Calculated properties

| Formula | System | Theory | Remark | Result |
|---|---|---|---|---|
| the gas-phase reaction CH3CHCH2 → CH2CH + CH3 | - | ωB97M(2)//PBE0-D3(BJ) | not checked against measurements | ΔH_298K of reaction 430.4 kJ/mol |
| polar orthorhombic (Pca21) ZrO2 with Mg on 3.12% of the cation sites and compensating vacancies on 1.56% of the O sites | clamped to the polar phase's (001) plane at +3% biaxial strain, in its own lowest orientation, one quasi-random Zr31MgO63 cell | HSE06 on r²SCAN+rVV10 geometries | not checked against measurements | HOMO energy relative to the polar Pca2_1 film, anion-aligned -0.02 eV; ΔE_CBM vs polar Pca21 film (anion alignment) 0.05 eV |
| Si3N4 on the polar faces of GaN | Ga atom (bonded to 1 H at 1.60 Å and 3 N at 1.95 to 1.96 Å; 2.3 Å from the defect's centre; 0.7 Å into the GaN from the interface at the Ga face (0001) of GaN) at an N vacancy (charge -1; 1.5 Å into the amorphous Si3N4 from the interface at the Ga face (0001) of GaN) in a stack | HSE06 ΔSCF | atoms' shifts narrowly missed their lab check; one small model of the interface; a bond of the stack has broken | Ga 2p CLS vs. the mean BE in the defect-free GaN interior -0.49 eV |
| Si(100)-(2×1) slab with one OH at the same end of every dimer in a row and one H at the opposite end | O atom (bonded to 2 Si of the surface) of reacted N2O (split into N2 (with no bond to the surface) and O (on Si)), areal coverage of 0.85 per square nanometer | r²SCAN ΔSCF on r²SCAN+rVV10 geometries | not checked against measurements; other products may be lower | E_B(O 1s) − E_B(O 1s, O bonded to N in N2O gas) -6.05 eV; initial-state O 1s chemical shift referenced to N-bonded O in the free N2O molecule -2.70 eV; final-state relaxation contribution to the O 1s chemical shift from oxygen bonded to nitrogen in the free N2O molecule -3.35 eV |
| amorphous InGaZnO4 cooled from the melt at 270 K/ps | Ga atom (bonded to 4 O; 3.78 Å from the defect) at an O vacancy holding two H (charge 0; as two H on metals; the missing O was bonded to 3 Zn; nearest metals Zn at 1.6 Å, Zn at 2.1 Å, Zn at 2.3 Å, Zn at 3.1 Å and In at 3.7 Å) | r2SCAN meta-GGA | not checked against measurements; a learned potential made the glass; with the core hole its sign may differ | ΔE_B(Ga 1s, initial state) with respect to the pristine-film Ga average 0.36 eV; initial-state gallium 1s core-electron binding energy minus that of the same atom without the defect -0.04 eV |
| single Ru adatom on Ru(0001), with a quarter layer of O in hcp hollows (2×2) | surface reactions not excluded | r²SCAN+rVV10 | this method missed its lab check; it reacts with the surface, and a lower structure may well be missing; the slab's magnetism may be an artefact | E_b = E_slab + E_atom − E_slab+atom 4.26 eV |
| nitrogen incorporated in place of oxygen in an amorphous In-Ga-O network (In-to-Ga ratio of 2 to 1) | E_F = E_C, with ½N2 and ½O2 as reference states | r2SCAN meta-GGA | a learned potential made the glass; not checked against measurements, and a related check on crystals missed | site-to-site standard deviation of the formation energy in charge state +1 0.56 eV; site-to-site standard deviation of the formation energy in charge state -1 0.21 eV |
| 12.5 cat.% Nb-doped tetragonal Hf0.5Zr0.5O2 (P42/nmc) with compensating vacancies on 3.12% of cation sites | fully relaxed, single Zr14Hf13Nb4O64 SQS | HSE06 hybrid DFT | not checked against measurements; the tetragonal cell is distorted, and is tetragonal only on average | calculated band gap E_g (counting any defect levels) 4.8 eV |
| amorphous In-Ga-Zn-O (In:Ga:Zn = 2:1:1) | H atom (of a hydroxyl; nearest O at 0.969 and 2.32 Å; its O has Zn at 2.03 Å (which has 4 O), In at 2.21 Å (5 O), In at 2.38 Å (7 O)) at an O vacancy holding two H (charge +2; as one H on metal and a hydroxyl; the missing O was bonded to 3 In and 1 Zn; nearest metals Zn at 1.8 Å, In at 2.1 Å, In at 2.4 Å, In at 2.4 Å and Ga at 3.8 Å) | HSE06 on r²SCAN geometries | such values missed their lab check, which had only other elements; a learned potential made the glass | ²H C_Q 0.292 MHz; asymmetry η_Q of the quadrupole coupling tensor 0.03 |
| gas-phase reaction Hf(MeCp)(OtBu)3 → Hf(MeCp)(OH)(OtBu)2 + Me2C=CH2 | - | r²SCAN-D4//PBE0-D3(BJ) | not checked against measurements | ΔH_298K for the reaction 75.6 kJ/mol |
| gaseous GeH2(OMe) | name: dihydrido(methoxo)germanium | binary-encounter-Bethe (BEB) theory on Hartree-Fock orbitals with an ωB97M-V threshold | not checked against measurements | total cross section for ionization by electron impact at 70 eV 8.33 Å²; total cross section for ionization by electron impact at 100 eV 8.08 Å²; total cross section for ionization by electron impact at 200 eV 6.38 Å²; total cross section for ionization by electron impact at 500 eV 3.73 Å²; total cross section for ionization by electron impact at 1000 eV 2.26 Å² |
| perovskite SrTiO3 with 4 Sr replaced by Ba in a supercell of 8 formula units | one quasi-random cell, (001) film clamped to the lattice of LaNiO3, space group P42mc, pseudocubic axes a ≤ b | PBEsol on r²SCAN+rVV10 geometries | not checked against measurements; functionals give different forms of the perovskite cell; for one orientation of the dopants | average BEC of Sr along a 2.58 e; bb component of the Born effective charge tensor averaged over Sr sites 2.58 e; average c-axis Born charge of strontium 2.68 e; average BEC of Ba along a 2.68 e; bb component of the Born effective charge tensor averaged over Ba sites 2.68 e; average c-axis Born charge of barium 3.00 e |